| compound | symmetry | case | functional | remark | IP [eV] |
|---|---|---|---|---|---|
| AsP5 | #8 | two-dimensional crystal, 3-layer-thick film | r2SCAN+D3(BJ) | doubtful | 5.01 |
| (100)-oriented BeCd4Te5 surface | #44 | d_slab = 4.4 Å | HSE06 | - | 5.95 |
| Mo2Se4Te2W | #8 | two-dimensional crystal, 1L nanosheet | N12-SX | doubtful | 5.59 |
| SnGe5S6 | - | sheet | WC | doubtful | 4.74 |
| (010)-oriented Ag2S5Sr2Zr surface | #12 | d_slab = 7.7 Å | r²SCAN | - | 5.60 |
| HfPt4S4Se6 | C2/m | sheet, 1 layer | r²SCAN | - | 5.94 |
| V4AgS8 | I-4m2 | (001) surface, 4.8 Å film | HSE06 | doubtful | 5.96 |
| SrIn2SnO6 | - | (11-20) film, about 11 Å thick (on the ordered crystal's own axes) | PBEsol | - | 6.58 |
| (11-20)-oriented AgCl5Na4 surface | #166 | d_slab = 5.9 Å | PBEsol | - | 5.04 |
| (100)-oriented Cs2H4Pt surface | #136 | d_slab = 9.1 Å | r²SCAN | - | 4.39 |
| Bi2PoSe2 | R3m | sheet, 2 layers | rVV10 | doubtful | 6.07 |
| (100)-oriented Al4As5Ga surface | #119 | d_slab = 8.0 Å | PBEsol | - | 5.31 |
| MgPb4S4Se | C2/m | (100) surface, 11.8 Å film | HSE06 | - | 4.71 |
| monoclinic Y2O3 | C2/m | (001) surface, 5.6 Å film | r2SCAN+rVV10 | - | 3.11 |
| SrHgO2 | - | (11-20) film, about 12 Å thick, with Zn for the outermost Hg | r²SCAN | - | 4.62 |
| (100)-oriented Cl4Cs2F2Ge surface | #139 | d_slab = 3.5 Å | HSEsol+SOC | - | 7.42 |